Simulation summary

With PBEsol on HSE06 geometries, we obtain for the Sn_Ga-Ca_Ga complex in gallium nitride (charge +1, spin 1/2, about C1 symmetry, nucleus: Ga with 4 N at 1.92 to 1.99 Å, 1.99 Å from the atom with the most spin) a quadrupole coupling eQVzz/h of ⁶⁹Ga of 17.9 MHz and a net spin on the atom (in its Voronoi cell) of 0.000 electrons.